## Sc2GeTe4 (C2/m)
r2SCAN results
ρ: 5.31 g/cc
formation energy ΔE_cp relative to the most competing phases: 53 meV/atom
energy of cohesion: 4.00 eV/atom

## LuCo₂ (#227)
LDA results
ρ: 12.29 g/cc
formation energy ΔE_cp relative to the most competing phases: -65 meV/atom
density of states at the Fermi level: 0.93 per eV per atom

## BaSeF (#12)
r2SCAN+rVV10 results
ρ: 5.40 g/cc
formation energy ΔE_cp relative to the most competing phases: -15 meV/atom
energy of cohesion: 4.89 eV/atom

## Sc₄Fe₄Ge₇ (#139)
r2SCAN results
ρ: 6.42 g/cc
formation energy ΔE_cp relative to the most competing phases: -1 meV/atom
energy of cohesion: 4.65 eV/atom
density of states at the Fermi level: 0.59 per eV per atom

## CsCeMnO₃ (#63)
r2SCAN+U results
ρ: 5.11 g/cc
formation energy ΔE_cp relative to the most competing phases: 66 meV/atom

## Zn8Te7S (F-43m)
r2SCAN+rVV10 results
ρ: 5.58 g/cc
formation energy ΔE_cp relative to the most competing phases: 30 meV/atom
energy of cohesion: 2.69 eV/atom

## GaVO₄ (#63), no spin
r2SCAN results
ρ: 4.46 g/cc
energy of cohesion: 5.48 eV/atom

## SrAg₃Si (#129)
PBEsol results
ρ: 6.92 g/cc
formation energy ΔE_cp relative to the most competing phases: 34 meV/atom
density of states at the Fermi level: 0.47 per eV per atom

## NaIrF6 (R-3)
r2SCAN results
ρ: 4.71 g/cc
formation energy ΔE_cp relative to the most competing phases: -42 meV/atom
energy of cohesion: 3.76 eV/atom

## NaAsF₆ (#225)
r2SCAN results
ρ: 2.74 g/cc
formation energy ΔE_cp relative to the most competing phases: 10 meV/atom
energy of cohesion: 3.73 eV/atom

## HfTi₂Sb (#131)
PBEsol results
ρ: 8.91 g/cc
formation energy ΔE_cp relative to the most competing phases: 94 meV/atom
density of states at the Fermi level: 1.62 per eV per atom

## PaZn3 (P63/mmc)
r2SCAN results
ρ: 9.67 g/cc
formation energy ΔE_cp relative to the most competing phases: 79 meV/atom
energy of cohesion: 2.76 eV/atom
density of states at the Fermi level: 1.04 per eV per atom